Computed values

| Formula | Case | Functional | Remark | Elastic strain energy relative to the stress-free state [meV per formula unit] | avg. in-plane stress (tensile +, compressive −) [GPa] |
|---|---|---|---|---|---|
| LaLuO3 perovskite | (110) film, 0% epitaxial strain, P-1 structure | PBEsol | not checked against measurements | 7.9 | -0.1 |